Simulation summary

According to r2SCAN, an interstitial Mg atom (Mg$_{\mathrm{i}}$) in ordered AlSb$_{0.125}$As$_{0.875}$ (space group F$\bar{4}$3m) (chemically ordered alloy) (remark: the guest may have taken a host atom's site) has a Bader charge on Mg for defect charge state q = 0 of 1.58 e.